First-principles data

At the r2SCAN level, La-for-Zr substitution in the TiN(001)/a-ZrO2/TiN(001) stack (excess O: 5.2 nm⁻²) (2.7 Å from the outermost atomic plane of the electrode at interface 1, coordinated by 1 N and 6 O, 8.6×10¹³ cm⁻²) (remark: one site in one model; only its sign was checked against measurements) shows a change in the barrier to electrons at the gate electrode (positive when the effective work function goes up) of 0.07 eV.
At the LAK level, F_N in an amorphous HfO2/amorphous SiO2 stack between TiN(001) electrodes with 1.7 excess O per nm² (in the electrode's outer plane at interface 1 (with the amorphous HfO2), at a site bonded to 5 Ti, 8.6×10¹³ per cm²) (remark: one site in one model; only its sign was checked against measurements) shows a change in the barrier to electrons at the gate electrode (positive when the effective work function goes up) of -0.10 eV.
According to HSE06, Nb doping on the Al site in an amorphous Al2O3 capacitor stack with Ru(0001) electrodes on both sides (2.1 Å from the outermost atomic plane of the electrode at interface 1, coordinated by 3 O and 2 Ru, 10.5×10¹³ cm⁻²) (remark: one site in one model; run without spin; only its sign was checked against measurements) has a change in the barrier to electrons at the gate electrode (positive when the effective work function goes up) of 0.00 eV.
According to HSE06, Mg on Hf's site in a stack of monoclinic HfO2(010) between Mo(110) electrodes (2.8 Å from the outermost atomic plane of the electrode at interface 1, coordinated by 1 Mo and 5 O, 9.4×10¹³ cm⁻²) (remark: one site in one model; includes another atom's leaving its site; another form of the defect shifts it differently; only its sign was checked against measurements) has a change in the barrier to electrons at the gate electrode (positive when the effective work function goes up) of 0.04 eV.
At the r2SCAN level, C on N's site in a stack of amorphous HfO2 between TiN(001) electrodes with 5.2 more O per nm² (in the electrode's outer plane at interface 1, at a site bonded to 1 Hf + 5 Ti, 8.6×10¹³ per cm²) (remark: one site in one model; only its sign was checked against measurements) shows a change in the barrier to electrons at the gate electrode (positive when the effective work function goes up) of 0.09 eV.
At the HSE06 level, O interstitial in an Ru(0001)/amorphous HfO2/Ru(0001) stack (3.0 Å from the outermost electrode layer at interface 1, areal density 10.5×10¹³ cm⁻²) (remark: one site in one model; includes another atom's leaving its site; run without spin; only its sign was checked against measurements) shows a change in the barrier to electrons at the gate electrode (positive when the effective work function goes up) of -0.01 eV.